First-principles data

r²SCAN run on tetragonal KBa3Ti2Ta2O12 (P-4m2) finished: vF (rms) = 3.83 10⁵ m/s, plasma frequency along the a axis = 2.47 eV, plasma frequency ωp along b = 2.47 eV, ωp,c = 2.47 eV
r²SCAN run on fluorite-type CoSi2 (Fm-3m) finished: vF (rms) = 7.98 10⁵ m/s, plasma frequency along the a axis = 6.54 eV, plasma frequency ωp along b = 6.54 eV, ωp,c = 6.54 eV
r²SCAN run on cubic PtGe2 (platinum digermanide) (Fm-3m) finished: vF (rms) = 8.62 10⁵ m/s, plasma frequency along the a axis = 6.27 eV, plasma frequency ωp along b = 6.27 eV, ωp,c = 6.27 eV
r²SCAN run on tetragonal HfBeGa2 (P4/mmm) finished: vF (rms) = 10.93 10⁵ m/s, plasma frequency along the a axis = 6.36 eV, plasma frequency ωp along b = 6.36 eV, ωp,c = 6.39 eV
r²SCAN run on hexagonal MgAlB4 (P6/mmm) finished: vF (rms) = 11.28 10⁵ m/s
r²SCAN run on tetragonal Ti2InN (P4/nmm) finished: vF (rms) = 2.60 10⁵ m/s, plasma frequency along the a axis = 2.18 eV, plasma frequency ωp along b = 2.18 eV, ωp,c = 2.29 eV, anisotropy ratio of the plasma frequency (max/min) = 1.05
r²SCAN run on tetragonal In4Sn2Bi (I4/mmm) finished: vF (rms) = 11.10 10⁵ m/s, plasma frequency along the a axis = 7.97 eV, plasma frequency ωp along b = 7.97 eV, ωp,c = 6.29 eV
r²SCAN run on Ho2CuGe3 (P3m1) finished: vF (rms) = 6.91 10⁵ m/s, intermediate-to-minimum plasma frequency ratio = 2.3
r²SCAN run on trigonal LiNb2O4 (P-3m1) finished: vF (rms) = 2.86 10⁵ m/s
r²SCAN run on tetragonal ordered ZnGa0.8Al0.2 (P4/mmm) finished: vF (rms) = 14.97 10⁵ m/s, plasma frequency along the a axis = 11.27 eV, plasma frequency ωp along b = 11.27 eV, ωp,c = 9.49 eV
r²SCAN run on hexagonal LiAlB4 (P6/mmm) finished: vF (rms) = 8.49 10⁵ m/s
r²SCAN run on rhombohedral SnGe2Te4 (R-3m) finished: vF (rms) = 5.33 10⁵ m/s, plasma frequency along the a axis = 3.86 eV, plasma frequency ωp along b = 3.86 eV, ωp,c = 3.71 eV
r²SCAN run on cubic GeF3 (Pm-3m) finished: vF (rms) = 8.31 10⁵ m/s, plasma frequency along the a axis = 4.11 eV, plasma frequency ωp along b = 4.11 eV, ωp,c = 4.11 eV
r²SCAN run on cubic GaSn3Sb4 (Pm-3m) finished: vF (rms) = 11.12 10⁵ m/s, plasma frequency along the a axis = 7.62 eV, plasma frequency ωp along b = 7.62 eV, ωp,c = 7.62 eV
r²SCAN run on cubic LiCu2Ge (Fm-3m) finished: vF (rms) = 11.29 10⁵ m/s, plasma frequency along the a axis = 7.78 eV, plasma frequency ωp along b = 7.78 eV, ωp,c = 7.78 eV
r²SCAN run on Cu3Ti-type Cu3Sn finished: vF (rms) = 10.87 10⁵ m/s, plasma frequency along the a axis = 7.70 eV, plasma frequency ωp along b = 7.40 eV, ωp,c = 7.19 eV